Task: estimate the r2SCAN+U result for the (021) surface of GdY3V4O16 in C222.
Answer: surface energy σ 0.80 J/m^2

Q: What does DFT (r2SCAN) give for monoclinic Cu$_4$Sr$_3$Sb$_4$ in No. 12?
A: The mass per unit volume is 6.15 g/cm^3, the E$_{hull}$ (compound itself excluded from the hull) is 37 meV/atom, the energy of cohesion is 3.47 eV per atom and the density of states at the Fermi level is 0.15 per eV per atom.

Q: What does DFT (r2SCAN) give for the (001) facet of monoclinic Zr$_2$InTe$_4$ in No. 12?
A: The surface energy σ is 0.07 J/m^2.

Q: What does r2SCAN+rVV10, from the Fermi surface give for Sc3NCl3 in R-3?
A: The average plasma frequency is 1.90 eV.

Q: What does r2SCAN's bands fitted to HSE06's (with spin-orbit coupling) give for tellurantimony (antimony telluride)?
A: The E$_g$ used (HSE06+SOC) is 0.07 eV.

Q: What does DFT (r2SCAN) give for orthorhombic TiSrSi$_2$O$_7$ in No. 63?
A: The volume per atom is 12.5 Å³/atom.

Q: What does DFT (r2SCAN) give for cubic Nb$_3$P in No. 223?
A: The B$_0$ is 197 GPa.

Q: What does derived from AMSET without the carriers' screening of phonons (r2SCAN's bands fitted to HSE06's, with spin-orbit coupling), and from the phonons' Boltzmann equation (r2SCAN) give for tetragonal MgAg$_2$SiSe$_4$ in No. 82 (temperature: 600, bands: hse06, carriers: electrons, doping: 19)?
A: The maximum n-type thermoelectric figure of merit at 600 K (κ$_L$ scaled from 300 K) is 0.591.

Q: What does r2SCAN+U give for β-VBaSi$_2$O$_7$?
A: The net magnetic moment μ is 0.00 μB per atom.

Task: estimate the r2SCAN, with independent particles result for trigonal Ru$_3$Hf$_2$Y in No. 164.
Answer: film extinction coefficient at 193 nm 2.44, optical constant n of the film at a wavelength of 193 nm 1.99 and absorber thickness for OD = 3 at λ = 193 nm 43 nm

Task: estimate the DFT (r2SCAN) result for calcite LuBO3 in R-3c (temperature: 300, carriers: electrons, doping: 19).
Answer: μ$_e$ (AMSET, 300 K, second-best axis) 31 cm2/V·s, relative contribution of polar optical phonons to electron scattering in the pure crystal at 300 K 98 %, electron POP scattering rate at 300 K (undoped crystal) 111.1 per ps, electron mobility at n = 10¹⁹ cm⁻³ and 300 K (AMSET) 47 cm2/V·s, electrical conductivity σ calculated with AMSET for 10¹⁹ cm⁻³ electron doping at 300 K 76 S/cm and AMSET-calculated best-axis power factor (PF) at 300 K, maximized over electron concentration 3.2 μW/(cm K²)

Q: What does DFT (r2SCAN) give for the (11-1) facet of monoclinic IrLiK$_3$O$_4$ in No. 15?
A: The surface energy σ is 0.40 J/m^2.

Q: What does r2SCAN+rVV10 give for cubic Hf$_3$GeO$_8$ in No. 215?
A: The volume per atom is 10.6 Å³/atom.

Q: What does DFT (r2SCAN) give for cubic lanthanum cerate (La$_2$Ce$_2$O$_7$) in No. 227?
A: The G is 65 GPa and the E-modulus is 168 GPa.

Q: What does DFT (PBEsol) give for monoclinic (CH$_8$N$_5$)(C$_4$N$_5$) in No. 4?
A: The mass per unit volume is 1.36 g/cm^3 and the E$_{hull}$ (compound itself excluded from the hull) is 282 meV/atom.

Task: estimate the evGW0 from r2SCAN result for HfSiO4 in I41/amd.
Answer: smallest direct gap from eigenvalue self-consistent GW0 8.99 eV

Task: estimate the r2SCAN+rVV10 result for monoclinic Rb$_2$Sb$_3$Te$_6$ in No. 12.
Answer: B$_0$ 24 GPa

Task: estimate the DFT (r2SCAN) result for tetragonal Cu$_2$CaSiSe$_4$ in No. 121.
Answer: mass per unit volume 4.61 g/cm^3, E$_{hull}$ (compound itself excluded from the hull) 64 meV/atom and energy of cohesion 3.88 eV per atom

Q: What does DFT (r2SCAN) give for tau-Co$_{21}$Hf$_2$B$_6$?
A: The ΔE$_f$ is -0.22 eV per atom.

Task: estimate the HSE06 with spin-orbit coupling result for monoclinic CuBiO$_2$ in No. 11.
Answer: E$_{inv}$ (HSE06, negative for inverted bands) 2.06 eV, HSE06 band gap including spin–orbit coupling 1.71 eV and HSE06 topological band gap 0.00 eV

Q: What does DFT (r2SCAN) give for the (110) facet of tetragonal Fe$_4$Ge in No. 87?
A: The work function Φ is 4.63 eV.

Q: What does r2SCAN+rVV10 give for Sc6FeAs2 in P-62m?
A: The ΔE$_f$ is -0.75 eV per atom.

Task: estimate the r2SCAN+rVV10 result for tetragonal NdLiOTe in No. 129.
Answer: mass per unit volume 5.94 g/cm^3

Q: What does DFT (r2SCAN) give for monoclinic MnSbO$_4$ in No. 14?
A: The calculated band-gap energy is 0.17 eV.